According to r2SCAN meta-GGA, an O atom (bonded to 2 Ga and 1 Zn; 3.68 Å from the defect) at interstitial H (charge +1; as a hydroxyl; nearest metals Zn at 2.4 Å, Zn at 2.4 Å, Zn at 2.5 Å, In at 2.8 Å and Ga at 2.8 Å) in In-Ga-Zn oxide (amorphous, 1:3:6 metal atomic ratio) (remark: such values missed their lab check; a learned potential made the glass; includes a lasting rearrangement of the glass) has a ¹⁷O QCC (C_Q) of 4.45 MHz and an asymmetry parameter η of the electric field gradient tensor of 0.61. According to r2SCAN meta-GGA, an O atom (bonded to 3 In at 2.10 to 2.18 Å) in amorphous InGaO_x (In/Ga = 1/1) (defect-free, melt-quenched sample 7) (remark: such values missed their lab check; a learned potential made the glass) has a ¹⁷O QCC (C_Q) of 5.75 MHz and an asymmetry parameter η of the electric field gradient tensor of 0.73. According to r2SCAN meta-GGA, an O atom (bonded to 1 Ga and 3 Zn at 1.95 to 2.09 Å) in In-Ga-Zn oxide (amorphous, 2:1:3 metal atomic ratio) (defect-free, melt-quenched sample 7) (remark: such values missed their lab check; a learned potential made the glass) has a ¹⁷O QCC (C_Q) of 3.28 MHz and an asymmetry parameter η of the electric field gradient tensor of 0.39. At the HSE06 on r²SCAN geometries level, an O atom (bonded to 2 Ga and 1 Zn; 3.72 Å from the defect) at interstitial H (charge -1; as a hydroxyl; nearest metals Ga at 2.4 Å, Zn at 2.6 Å, Zn at 2.7 Å, Zn at 3.1 Å and Ga at 3.2 Å) in amorphous Ga-Zn oxide (Ga:Zn = 2:1) (remark: such values missed their lab check; a learned potential made the glass; metals trap two of the electrons) shows a ¹⁷O QCC (C_Q) of 5.54 MHz. At the LAK on r²SCAN geometries level, an O atom (neighbours In at 2.10 Å (which has 5 O), In at 2.18 Å (5 O), In at 2.35 Å (5 O), In at 2.38 Å (5 O); 2.6 Å from the defect) at an O vacancy holding two H (charge 0; as two H on metals; the missing O was bonded to 4 In; nearest metals In at 2.2 Å, In at 2.2 Å, In at 2.2 Å, In at 2.4 Å and In at 3.7 Å) in amorphous In-Ga oxide (In:Ga = 3:1) (remark: such values missed their lab check; a learned potential made the glass) shows a ¹⁷O QCC (C_Q) of -1.62 MHz and an asymmetry parameter η of the electric field gradient tensor of 0.33. At the r2SCAN meta-GGA level, an O atom (bonded to 1 In, 1 Ga and 1 Zn at 1.83 to 2.14 Å) in amorphous InGaZnO4 quenched at 3 K/ps (defect-free, melt-quenched sample 6) (remark: such values missed their lab check; a learned potential made the glass) shows a ¹⁷O QCC (C_Q) of 4.11 MHz and an asymmetry parameter η of the electric field gradient tensor of 0.40. At the HSE06 on r²SCAN geometries level, an O atom (bonded to 3 In and 1 Ga; 3.21 Å from the defect) at interstitial H (charge +1; as a hydroxyl; nearest metals In at 2.5 Å, In at 2.6 Å, In at 2.8 Å, Ga at 2.8 Å and In at 3.1 Å) in amorphous InGaO_x (In/Ga = 2/1) (remark: such values missed their lab check; a learned potential made the glass) shows a ¹⁷O QCC (C_Q) of 2.04 MHz. At the r2SCAN meta-GGA level, an O atom (bonded to 2 Ga and 1 Zn at 1.85 to 1.96 Å) in amorphous GaZnO_x (Ga/Zn = 1/1) (defect-free, melt-quenched sample 8) (remark: such values missed their lab check; a learned potential made the glass) shows a ¹⁷O QCC (C_Q) of 5.12 MHz and an asymmetry parameter η of the electric field gradient tensor of 0.22. According to HSE06 on r²SCAN geometries, an O atom (bonded to 1 Ga and 2 Zn; 3.81 Å from the defect) at an O vacancy holding one H (charge -1; as H on metal; the missing O was bonded to 2 In and 1 Ga; nearest metals Ga at 1.7 Å, In at 1.8 Å, In at 2.2 Å, Ga at 3.1 Å and Ga at 3.4 Å) in In-Ga-Zn oxide (amorphous, 3:2:1 metal atomic ratio) (remark: such values missed their lab check; a learned potential made the glass; it may ionize in a larger cell; metals trap two of the electrons, and in HSE06 such forms are almost never as stable as charge +1) has a ¹⁷O QCC (C_Q) of 5.39 MHz. At the r2SCAN meta-GGA level, an O atom (bonded to 2 In and 1 Zn; 3.92 Å from the defect) at an O vacancy (charge +2; the missing O was bonded to 4 In; nearest metals In at 2.1 Å, In at 2.2 Å, In at 2.5 Å, In at 2.6 Å and Zn at 3.4 Å) in In-Ga-Zn oxide (amorphous, 10:1:1 metal atomic ratio) (remark: such values missed their lab check; a learned potential made the glass) shows a ¹⁷O QCC (C_Q) of 4.63 MHz and an asymmetry parameter η of the electric field gradient tensor of 0.49. According to HSE06 on r²SCAN geometries, an O atom (bonded to 2 In and 2 Zn at 2.04 to 2.21 Å) in amorphous In-Zn oxide (In:Zn = 1:1) (defect-free, quenched sample 7) (remark: such values missed their lab check; a learned potential made the glass) has a ¹⁷O QCC (C_Q) of -3.72 MHz. According to HSE06 on r²SCAN geometries, an O atom (bonded to 3 Ga at 1.80 to 1.94 Å) in amorphous Ga2O3 (defect-free, quenched sample 7) (remark: such values missed their lab check; a learned potential made the glass; the sign means little, as η is near 1) has a ¹⁷O QCC (C_Q) of -5.25 MHz. According to HSE06 on r²SCAN geometries, an O atom (bonded to 3 In at 2.13 to 2.26 Å) in In2O3 in the amorphous phase (defect-free, melt-quenched sample 5) (remark: such values missed their lab check; a learned potential made the glass; the sign means little, as η is near 1) has a ¹⁷O QCC (C_Q) of 3.16 MHz. At the HSE06 on r²SCAN geometries level, an O atom (bonded to 2 Ga and 1 Zn; 3.15 Å from the defect) at an O vacancy holding one H (charge +1; as H on metal; the missing O was bonded to 3 Ga; nearest metals Ga at 1.8 Å, Ga at 2.0 Å, Ga at 2.5 Å, Ga at 3.4 Å and In at 3.6 Å) in In-Ga-Zn oxide (amorphous, 1:4:1 metal atomic ratio) (remark: such values missed their lab check; a learned potential made the glass) shows a ¹⁷O QCC (C_Q) of -5.24 MHz. At the HSE06 on r²SCAN geometries level, an O atom (bonded to 3 In and 1 Zn; to 2 In and 2 Zn without the defect; 1.91 Å from the defect) at an O vacancy holding two H (charge 0; as two H on metals; the missing O was bonded to 1 In and 3 Zn; nearest metals Zn at 1.8 Å, In at 1.8 Å, Zn at 2.2 Å, Zn at 2.7 Å and In at 3.2 Å) in amorphous In-Zn oxide (In:Zn = 1:2) (remark: such values missed their lab check; a learned potential made the glass; the sign means little, as η is near 1) shows a ¹⁷O QCC (C_Q) of -2.46 MHz. At the HSE06 on r²SCAN geometries level, an O atom (of a hydroxyl; neighbours Zn at 2.20 Å (which has 5 O), In at 2.25 Å (6 O), In at 2.32 Å (5 O), In at 2.46 Å (6 O); H at 0.975 Å; 0.98 Å from the defect) at interstitial H (charge +1; as a hydroxyl; nearest metals Zn at 2.6 Å, In at 2.6 Å, In at 2.7 Å, In at 2.7 Å and In at 2.8 Å) in In-Ga-Zn oxide (amorphous, 5:1:3 metal atomic ratio) (remark: such values missed their lab check; a learned potential made the glass) shows a ¹⁷O QCC (C_Q) of -5.58 MHz and an asymmetry parameter η of the electric field gradient tensor of 0.25. According to LAK on r²SCAN geometries, an O atom (bonded to 3 Ga; 3.74 Å from the defect) at interstitial H (charge +1; as a hydroxyl; nearest metals Ga at 2.4 Å, In at 2.8 Å, Ga at 2.8 Å, In at 3.0 Å and Ga at 3.1 Å) in amorphous InGaO_x (In/Ga = 1/2) (remark: such values missed their lab check; a learned potential made the glass) has a ¹⁷O QCC (C_Q) of 5.78 MHz. According to HSE06 on r²SCAN geometries, an O atom (neighbours Zn at 1.99 Å (which has 4 O), In at 2.09 Å (6 O), In at 2.11 Å (4 O), In at 2.22 Å (6 O); 3.51 Å from the defect) at an O vacancy (charge 0; the missing O was bonded to 3 In; nearest metals In at 1.7 Å, In at 2.1 Å, In at 3.4 Å, In at 3.6 Å and In at 3.8 Å) in amorphous InZnO_x (In/Zn = 2/1) (remark: such values missed their lab check; a learned potential made the glass; it may ionize in a larger cell) has a ¹⁷O QCC (C_Q) of 3.25 MHz and an asymmetry parameter η of the electric field gradient tensor of 0.73. According to LAK on r²SCAN geometries, an O atom (bonded to 4 Zn; 2.77 Å from the defect) at interstitial H (charge -1; as H on metal; nearest metals Zn at 1.6 Å, Zn at 1.7 Å, Zn at 2.4 Å, Zn at 2.5 Å and In at 3.1 Å) in amorphous In-Zn oxide (In:Zn = 1:5) (remark: such values missed their lab check; a learned potential made the glass; usually not the lowest form at this charge) has a ¹⁷O QCC (C_Q) of 2.49 MHz. According to r2SCAN meta-GGA, an O atom (bonded to 3 Ga at 1.89 to 1.92 Å) (the higher in coupling of 2 such) in amorphous GaZnO_x (Ga/Zn = 5/1) (defect-free, melt-quenched sample 5) (remark: such values missed their lab check; a learned potential made the glass) has a ¹⁷O QCC (C_Q) of 6.19 MHz and an asymmetry parameter η of the electric field gradient tensor of 0.43. According to HSE06 on r²SCAN geometries, an O atom (bonded to 1 Ga and 2 Zn; 3.97 Å from the defect) at an O vacancy holding one H (charge -1; as H on metal; the missing O was bonded to 1 In, 1 Ga and 1 Zn; nearest metals Ga at 1.6 Å, Zn at 1.7 Å, In at 2.5 Å, Zn at 3.2 Å and Ga at 3.2 Å) in In-Ga-Zn oxide (amorphous, 1:2:1 metal atomic ratio) (remark: such values missed their lab check; a learned potential made the glass; metals trap two of the electrons, and in HSE06 such forms are almost never as stable as charge +1) has a ¹⁷O QCC (C_Q) of 5.42 MHz. At the HSE06 on r²SCAN geometries level, an O atom (neighbours Ga at 1.79 Å (which has 4 O), Ga at 1.84 Å (4 O), Ga at 1.95 Å (6 O); 3.03 Å from the defect) at an O vacancy holding one H (charge +1; as H on metal; the missing O was bonded to 4 Ga; nearest metals Ga at 1.9 Å, Ga at 2.1 Å, Ga at 2.5 Å, Ga at 2.7 Å and Ga at 3.0 Å) in amorphous InGaO_x (In/Ga = 1/5) (remark: such values missed their lab check; a learned potential made the glass; the structure isn't a minimum in HSE06; includes a lasting rearrangement of the glass) shows a ¹⁷O QCC (C_Q) of 5.44 MHz and an asymmetry parameter η of the electric field gradient tensor of 0.48. At the HSE06 on r²SCAN geometries level, an O atom (bonded to 4 Zn; 3.87 Å from the defect) at an O vacancy holding two H (charge +2; as one H on metal and a hydroxyl; the missing O was bonded to 4 Zn; nearest metals Zn at 1.9 Å, Zn at 2.0 Å, Zn at 2.4 Å, Zn at 2.7 Å and Zn at 3.5 Å) in amorphous GaZnO_x (Ga/Zn = 1/5) (remark: such values missed their lab check; a learned potential made the glass) shows a ¹⁷O QCC (C_Q) of -2.76 MHz. According to r2SCAN meta-GGA, an O atom (bonded to 1 Ga and 3 Zn at 1.84 to 2.14 Å) in amorphous GaZnO_x (Ga/Zn = 1/2) (defect-free, melt-quenched sample 4) (remark: such values missed their lab check; a learned potential made the glass) has a ¹⁷O QCC (C_Q) of -1.55 MHz and an asymmetry parameter η of the electric field gradient tensor of 0.15. According to r2SCAN meta-GGA, an O atom (bonded to 2 In and 2 Zn at 1.87 to 2.17 Å) in In-Ga-Zn oxide (amorphous, 2:1:2 metal atomic ratio) (defect-free, melt-quenched sample 5) (remark: such values missed their lab check; a learned potential made the glass) has a ¹⁷O QCC (C_Q) of -2.24 MHz and an asymmetry parameter η of the electric field gradient tensor of 0.44. At the LAK on r²SCAN geometries level, an O atom (bonded to 1 In and 2 Ga; 3.49 Å from the defect) at an O vacancy (charge 0; the missing O was bonded to 1 In and 2 Ga; nearest metals In at 1.6 Å, Ga at 1.8 Å, Ga at 2.1 Å, In at 2.9 Å and In at 3.6 Å) in In-Ga-Zn oxide (amorphous, 2:3:1 metal atomic ratio) (remark: such values missed their lab check; a learned potential made the glass) shows a ¹⁷O QCC (C_Q) of -3.26 MHz. At the HSE06 on r²SCAN geometries level, an O atom (bonded to 1 In and 3 Zn; 2.51 Å from the defect) at an O vacancy with one H 2.1 Å away (charge -1; as H on metal; the missing O was bonded to 2 In and 2 Zn; the metals nearest to the vacant site are Zn at 1.7 Å, In at 2.0 Å, Zn at 2.3 Å, In at 2.6 Å and Zn at 2.6 Å) in amorphous In-Zn oxide (In:Zn = 1:3) (remark: such values missed their lab check; a learned potential made the glass; it may ionize in a larger cell; metals trap two of the electrons, and in HSE06 such forms are almost never as stable as charge +1; the sign means little, as η is near 1) shows a ¹⁷O QCC (C_Q) of -2.99 MHz. At the r2SCAN meta-GGA level, an O atom (bonded to 2 In and 1 Ga at 1.83 to 2.16 Å) in amorphous In-Ga-Zn oxide (In:Ga:Zn = 1:1:2) (defect-free, quenched sample 8) (remark: such values missed their lab check; a learned potential made the glass) shows a ¹⁷O QCC (C_Q) of 4.76 MHz and an asymmetry parameter η of the electric field gradient tensor of 0.25.